Computed values

At the r2SCAN+rVV10 level, (Sc,Ta)-codoped HfO2 in the non-polar Pbcn phase, with Sc on 12.5% and Ta on 12.5% of cation sites (fully relaxed, single Hf24Sc4Ta4O64 SQS) shows a mean Bader charge of Sc of 2.14 e, a mean Bader charge of Hf of 2.74 e, a mean Bader charge of Ta of 3.05 e and a mean Bader charge of O of -1.35 e.

According to r2SCAN + a Boltzmann size-effect model, CaRh2Ge2 (space group I4/mmm) ((100) top surface, current along [010], single crystal with fully diffuse surfaces) (remark: not checked against measurements; its bulk resistivity comes from a calculation that missed its lab check) has a square-wire resistivity at 295 K (5 nm wide) of 65.0 μΩ cm, a square-wire resistivity at 295 K (10 nm wide) of 40.6 μΩ cm and a square-wire resistivity at 295 K (20 nm wide) of 28.3 μΩ cm.

At the r2SCAN+rVV10 level, HfCl4 adsorbed on a full inhibitor layer of aniline (bound by aniline → C6H6N* + H*; 2.7 per nm²) on unpassivated (010)-oriented NiSi (Pnma axes, with b the smallest lattice constant) (in-plane cell area 1.13 nm²) (remark: the slab has a lower form) shows a shortest distance from the molecule's Cl to the surface's Ni of 2.42 Å, a shortest distance from the molecule's Hf to an inhibitor's H of 2.09 Å, a shortest distance from the molecule's Hf to the surface's Si of 2.83 Å, a height of the precursor's Hf above the undisturbed layer's top heavy atom of -1.9 Å and a net Bader charge of the adsorbed molecule of -0.33 e.

At the HSE level, interstitial H near the Si(110)/SiO2 interface (1.5 Å into the Si from interface 1, bonded to 2 Si at charge +1, bonded to 1 Si at charge -1, Fermi level at the VBM of Si, against H2 molecules) (remark: one site in one model; not checked against measurements) shows a formation energy (charge +1) of 0.35 eV and a formation energy (charge 0) of 1.65 eV.

According to rev-vdW-DF2, SiCl4(ads) on TiSi2(021) (C49 structure, Si termination, a < c < b) (remark: this method missed its lab check) has an adsorption energy (negative if bound) of -0.35 eV and a formation energy (against HCl(g), SiH4(g) and H2(g)) of -3.51 eV.

At the r²SCAN level, Os-Al divacancy in Os2Al3 (space group I4/mmm, tetragonal) (remark: this method missed its lab check on diffusion in compounds; uses lower magnetic states in which it wasn't relaxed) shows an effective formation energy (stoichiometric crystal at 300 °C) of 3.41 eV.

According to RPBE//r2SCAN+rVV10, the reaction Zn* + 2 F* + en(g) → Zn vacancy + ZnF2(en)(g) (en = ethylenediamine) at a top Zn atom (originally bonded to 4 F and 1 O) on fluorinated wurtzite ZnO(10-10), with 11.9 F per nm² (1.34 nm² cell) (remark: not checked against measurements; the surface is metastable, as it has a lower form) has an overall reaction energy per atom removed of 0.34 eV.

According to HSE, a Ge vacancy near the interface of SiO2 on Si0.75Ge0.25(001) strained to Si (2.1 Å into the Si0.75Ge0.25 from interface 1, at a site bonded to 1 Ge + 3 Si) (remark: one site in one model; the defect moves or rebonds away from this site) has a net spin moment (charge state 0) of 0.00 μB and a shortest distance across the vacancy, Si-Si (charge state 0) of 2.39 Å.

At the HSE06 + Boltzmann transport with a constant mean free path level, LuAu4 (space group I4/m, tetragonal) (r2SCAN-optimized geometry) (remark: not checked against measurements) shows a transverse orbital magnetoresistance Δρ/ρ (averaged over three axes, with field times mean free path at 100 T nm) of 1.1 %, a transverse orbital magnetoresistance Δρ/ρ (averaged over three axes, with field times mean free path at 1000 T nm) of 31 %, a longitudinal orbital magnetoresistance Δρ/ρ (averaged over three axes, with field times mean free path at 100 T nm) of 0.75 % and a longitudinal orbital magnetoresistance Δρ/ρ (averaged over three axes, with field times mean free path at 1000 T nm) of 20 %.

At the GGA-PBEsol level, LaMgCu2 (space group P63/mmc) (r2SCAN structure) shows a mean Fermi velocity of 4.72 ×10⁵ m/s.

According to r2SCAN on HSE06 geometries, an interstitial Cu atom in quartz (silicon dioxide) (space group P3_221, trigonal) (charge +2, spin 1/2, about C1 symmetry, nucleus: O with 2 Si at 1.65 to 1.67 Å and 1 Cu at 2.26 Å, 2.26 Å from the atom with the most spin) (remark: in a test radical the isotropic part was over 25% off the all-electron value) has an isotropic ¹⁷O hyperfine coupling a of -22.3 MHz and an axial ¹⁷O hyperfine coupling b (A∥ = a + 2b) of -8.37 MHz.

At the LAK on r2SCAN geometries level, a Zn atom (bonded to 4 O; 2.65 Å from the defect) at interstitial H (charge +1; as a hydroxyl; nearest metals Zn at 2.4 Å, Zn at 2.6 Å, Zn at 2.6 Å, Zn at 2.6 Å and Zn at 2.7 Å) in amorphous In-Zn-O with In:Zn = 1:2 (remark: such values missed their lab check; a learned potential made the glass; the structure isn't a minimum in HSE06) shows a quadrupole coupling C_Q of ⁶⁷Zn of -10.1 MHz.

At the r²SCAN level, a Zn atom (bonded to 3 O; 3.58 Å from the defect) at interstitial H (charge -1; as a hydroxyl; nearest metals Zn at 2.4 Å, In at 2.7 Å, In at 2.8 Å, Zn at 2.9 Å and In at 2.9 Å) in amorphous InGaZnO4 of low density (4.75 g/cm³) (remark: such values missed their lab check; a learned potential made the glass; metals trap two of the electrons, and in HSE06 such forms are almost never as stable as charge +1; includes a lasting rearrangement of the glass) shows a quadrupole coupling C_Q of ⁶⁷Zn of 53.6 MHz and a field-gradient asymmetry η of 0.75.

According to r2SCAN+rVV10, one Ir atom on a suspended graphene membrane with two adjacent carbon atoms missing (in its adsorbed configuration) (remark: this method missed its lab check) has a distance from the sheet's mid-plane of 0.75 Å.

According to r²SCAN, an O vacancy in amorphous In-Ga-Zn oxide (In:Ga:Zn = 3:2:1) (174-atom sample no. 8) (remark: a learned potential made the glass; not checked against measurements) has a long-range migration barrier from the deepest site (charge +2) of 1.31 eV.

At the rev-vdW-DF2 on r2SCAN+rVV10 geometries level, one N2 molecule in fluorinated silica glass (SiOF) at 7 at.% F (simulated as Si36F8O68) (passing through a ring of 11 Si and 11 O at one periodic cell's bottleneck, centred 2.09 Å from the nearest atom of the undisturbed structure, closest contact 2.66 Å between N of the gas and O of the glass) (remark: not checked against measurements; the glass is a bond-switching model) shows a barrier to permeation (highest point of the easiest path through the glass, relative to the free gas) of 0.62 eV and a barrier to diffusion (highest point of the easiest path through the glass, relative to the lowest site) of 0.85 eV.

According to r2SCAN+rVV10, the band of the antisymmetric C-H stretch of CH3 bonded to O (one mode per cell) at the reacting site after the step O-H* + Hf(MeCp)2Me(OMe) → O-Hf(MeCp)2(OMe)* + CH4 on surface-hydroxylated α-Al2O3(0001) with bridge-bonded OH at an areal density of 15.3 nm⁻² (1.4 nm² per periodic cell) (remark: the product may have lower forms) has a mean length of the stretching bonds of 1.096 Å and a Cartesian force constant between the bond's two atoms (along the bond) of 28.5 eV/Å².

At the HSE06 on r2SCAN+rVV10 geometries level, ZrO2 with the monoclinic P21/c structure, N incorporated on 3.12% of anion sites, O-site vacancies (1.56%) providing charge compensation (pseudomorphic to the polar phase's (111) plane biaxially strained by 0%, adopting its own minimum-energy orientation, Zr32O61N2 cell) (remark: not checked against measurements; the monoclinic phase is strongly distorted) shows a theoretical band gap (counting any defect levels) of 4.66 eV.

According to r2SCAN+rVV10, the etch step H(g) → H (on the site's own Si), with the surface's Ge-Si parted (the first reaction of H• near the Si-Si back bond of (*Ge)(*Si)(*SiH)SiH; Ge in place of one of the site's Si neighbours) on Si(100)-(2×1) slab fully H-capped at the dimers, one H per dimer atom (1.18 nm² slab cell) has a length of the new Si-H bond in the product of 1.50 Å.

According to r2SCAN+rVV10, Ru_3 on TiN(111) with the next N plane completely substituted by NH groups (most stable isomer not lying flat on the surface) (remark: an idealized termination) has a shortest Ru-Ru distance within the cluster of 2.26 Å, a shortest distance to a surface N atom of 1.99 Å, a net Bader charge on the cluster of 0.41 e, a net Hirshfeld spin moment on the cluster of 4.3 μB and an adhesion energy against the free cluster frozen in this shape (positive if bound) of 3.08 eV.

At the HISS level, the •Ga≡N3 defect near the interface of SiO2 on polar-face GaN (0.7 Å into the GaN from interface 1, the Ga face, (0001), of GaN against SiO2, total charge 0, reaction: Ga• + NH3 → Ga-NH2 + H) (remark: one path at one site in one model; the dangling bond's spin starts on another atom; the released atom ends up bonded, not free; not checked against measurements) shows an energy of the initial state relative to the neutral dangling bond alone and NH3 in the gas of -0.92 eV, an energy of the transition state relative to the neutral dangling bond alone and NH3 in the gas of 0.46 eV and an energy of the final state relative to the neutral dangling bond alone and NH3 in the gas of 0.39 eV.

According to HSE06 on r2SCAN+rVV10 geometries, polar orthorhombic (Pca21) ZrO2 with Y on 6.25% of the cation sites and compensating vacancies on 1.56% of the O sites ((111) film at -3% biaxial strain, one quasi-random Zr30Y2O63 cell, uniform polarization reversal through the tetragonal structure) (remark: not checked against measurements; the path passes a structure below both polar states) has a switching barrier of 16.1 meV per formula unit.

According to LAK on r2SCAN geometries, 4H-SiC (P63mc) with a substitutional P concentration of 1.0×10²¹/cm³ (2.08% of Si lattice sites) (ordered neutral k-site dopants, 4 C neighbors, undoped-host lattice (r2SCAN), site sym. 3m, w/o SOC) (remark: the same calculation in HSE06 missed its lab check; another form is close in energy, and other methods may prefer it) has a Fermi level above the valence band edge of 3.302 eV, an optical effective mass of the electrons of 0.453 m_e and a unscreened plasma energy of 1.75 eV.

According to ωB97X-D3(BJ), gaseous Si(CF3)2⁺ (doublet, rearranged, cation of: bis(trifluoromethyl)silicon) has a zero-point energy of 0.780 eV.